Calculated properties

formula & space group & system & observed & method & remark & net moment [μB per atom] \\
\hline
tetragonal Y₂CoZn & P4/mmm & (110) slab, 9.6 Å thick & - & DFT (PBEsol) & - & 0.00 \\
rhombohedral Fe₂Ir₃ & R3̄m & - & - & DFT (PBEsol) & - & 0.94 \\
IrPt₂ & - & thin (101̄0)-oriented layer, ~12 Å thick ({211} of the parent cubic lattice), outermost Pt replaced by Ni & - & HSE06 hybrid DFT & - & 0.42 \\
MnIr4 & I4/m & - & - & DFT (PBEsol) & not the ground state & 0.37 \\
monoclinic CoNi₂ & C2/c & (010) slab, 11.0 Å thick & - & DFT (PBEsol) & - & 1.04 \\
DyAgTe2 & P-421m & - & - & r2SCAN meta-GGA & - & 1.23 \\
tetragonal Mn₂IrCo₂NiGa₂ & P4̄m2 & - & - & MS1 & - & 1.15 \\
cubic Co₇Ni & Fm3̄m & - & - & r2SCAN meta-GGA & - & 1.68 \\
Ni8P & I4/mmm & (100) surface, 10.9 Å film & - & r2SCAN meta-GGA & - & 0.52 \\
cubic HfIrCoAl & F4̄3m & (110) slab, 6.5 Å thick & - & DFT (PBEsol) & - & 0.00 \\
YbRu₂Si₂ & - & thin (100)-oriented layer, thickness ≈ 8 Å, Co substituted for the outermost Ru & - & DFT (PBEsol) & - & 0.10 \\
tetragonal MnAu₃ & I4/mmm & (100) slab, 6.0 Å thick & - & DFT (PBEsol) & - & 1.08 \\
hexagonal Mn₆Ge₂P & P6̄2m & (101̄0) slab, 21.9 Å thick & - & DFT-LDA & doubtful: the result may owe much to the strain of another method's geometry & 1.84 \\
MnRhTe & - & (110) film, about 11 Å thick (on the ordered crystal's own axes) & - & vdW-DF2 & - & 1.33 \\
L10 NiPt & P4/mmm & - & NiPt (disordered, Fm-3m): saturation moment per atom 0.25 μB (disordered, vibrating sample magnetometer) & r2SCAN meta-GGA & - & 0.61 \\
C1b NiMnSb & - & - & saturation moment per atom 1.4 μB (ground state) & DFT (PBEsol) & - & 1.33 \\
tetragonal NpPd₂Si₂ & I4/mmm & (100) slab, 4.0 Å thick & - & DFT-LDA & not the ground state & 0.81 \\
tetragonal LuFe₄Ge₂ & P4₂/mnm & (100) slab, 7.0 Å thick & - & HSE06 hybrid DFT & - & 1.55 \\
BaY2NiO5 & Immm & (100) surface, 5.6 Å film & - & HSE06 hybrid DFT & not the ground state; doubtful: two programs disagree under PBEsol & 0.22 \\
MoIr & - & thin (110)-oriented layer, ~10 Å thick ({100} of the parent cubic lattice), outermost Ir replaced by Co & - & r2SCAN meta-GGA & doubtful & 0.23 \\
rhombohedral Gd₂CCl & R3̄m & (112̄0) slab, 7.3 Å thick & - & HSE06 hybrid DFT & - & 3.75 \\
Mn2Fe3Pd3Ni2 & P4mm & (110) surface, 5.7 Å film & - & r2SCAN meta-GGA & not the ground state & 2.05 \\
rhombohedral Zn₄RuO₆ & R3̄c & - & - & r2SCAN meta-GGA & - & 0.18 \\
GdCd2 & P6/mmm & (11-20) surface, 9.8 Å film & - & HSE06 hybrid DFT & - & 2.74 \\
rhombohedral ZnMoF₆ & R3̄ & (112̄0) slab, 7.8 Å thick & - & HSE06 hybrid DFT & - & 0.25 \\
rhombohedral K₂MnReF₁₂ & R3̄m & - & - & HSE06 hybrid DFT & - & 0.25 \\
rhombohedral LiIrF₆ & R3̄ & (101̄0) slab, 4.5 Å thick & - & r2SCAN meta-GGA & - & 0.25 \\
hexagonal NdAgSn & P6₃mc & - & - & r2SCAN meta-GGA & - & 1.13 \\
monoclinic Ta₂CrSe₆ & C2/m & - & - & rVV10 & - & 0.27 \\
tetragonal Cr₃B₂ & P4/mbm & (101) slab, 6.3 Å thick & - & r2SCAN meta-GGA & doubtful & 0.17 \\
rhombohedral Ta₂NbCo₉ & R3̄m & (0001) slab, 12.3 Å thick & - & DFT (PBEsol) & - & 0.45 \\
tetragonal Rb₂CrCl₄ & I4/mmm & (100) slab, 12.4 Å thick & - & r2SCAN meta-GGA & - & 0.57 \\